Calculated properties

We ran GGA-PBEsol on rhombohedral ordered NaTa₀.₅Nb₀.₅O₃ (R3) and found that its conduction-band effective mass is 0.71 m_0. When TiSi5N8 (F-43m) is calculated with GGA-PBEsol (remark: doubtful), the conduction-band effective mass is 1.43 m_0. When diopside (CaMgSi2O6) (C2/c) is calculated with r²SCAN, the conduction-band effective mass is 0.45 m_0. We ran GGA-PBE on orthorhombic ZrGeO₄ (Pmmm) and found that its conduction-band effective mass is 0.26 m_0. When tetragonal ordered BaZr₀.₅Ti₀.₅O₃ (P4/mmm) (strained +1.2% in shear between [100] and [001]) is calculated with GGA-PBE (remark: doubtful), the conduction-band effective mass is 0.67 m_0. When tetragonal Sr₂HfSnO₆ (I4/m) is calculated with revTPSS, the conduction-band effective mass is 0.37 m_0. When tetragonal ordered Si₀.₅Ge₂.₅N₄ (I4̄) (+2% (001) biaxial strain, out-of-plane dimension fixed) is calculated with r²SCAN, the conduction-band effective mass is 0.22 m_0. When orthorhombic Ga₂AsCl (Pmn2₁) (+2% (001) biaxial strain, out-of-plane dimension fixed) is calculated with GGA-PBEsol (remark: doubtful), the conduction-band effective mass is 0.22 m_0.